Calculations on the dissociation of adsorbed COOH into adsorbed CO₂ and H on Mo(110) with harmonic transition-state theory on rev-vdW-DF2 (remark: this method missed its lab check on barriers) yield a base-10 logarithm of the forward reaction rate constant in s⁻¹ at 200 °C of 7.1, a base-10 logarithm of the forward reaction rate constant in s⁻¹ at 300 °C of 8.1, a base-10 logarithm of the forward reaction rate constant in s⁻¹ at 400 °C of 8.8 and a log10 of the reverse rate coefficient in s⁻¹ per surface site at 300 °C, for unit coverages of the reacting species of 0.3.

Calculations on H-H bond scission in adsorbed H₂ to give 2 H* on Ru(0001) precovered by 7.9 H nm⁻² (slab cell with a surface area of 1.02 nm²) with harmonic transition-state theory on optB88-vdW//rev-vdW-DF2 (remark: the same calculation in rev-vdW-DF2 missed its lab check on clean surfaces' barriers) yield a base-10 logarithm of the forward reaction rate constant in s⁻¹ at 200 °C of 12.3, a base-10 logarithm of the forward reaction rate constant in s⁻¹ at 300 °C of 12.5, a base-10 logarithm of the forward reaction rate constant in s⁻¹ at 400 °C of 12.7, a log10 of the reverse rate coefficient in s⁻¹ per surface site at 300 °C, for unit coverages of the reacting species of 7.4 and a base-10 logarithm of the reaction probability per incident gas molecule at 300 °C, if not blocked by the layer of 0.0.

With harmonic transition-state theory on rev-vdW-DF2, we obtain for RhCl(PF₃)* → RhCl* + PF₃* on CO-precovered Rh(111) (4.0 CO/nm²) (slab cell with a surface area of 1.01 nm²) (remark: this method missed its lab check on clean surfaces' barriers) a base-10 logarithm of the forward reaction rate constant in s⁻¹ at 200 °C of 7.1, a base-10 logarithm of the forward reaction rate constant in s⁻¹ at 300 °C of 8.0, a base-10 logarithm of the forward reaction rate constant in s⁻¹ at 400 °C of 8.7 and a log10 of the reverse rate coefficient in s⁻¹ per surface site at 300 °C, for unit coverages of the reacting species of 7.3.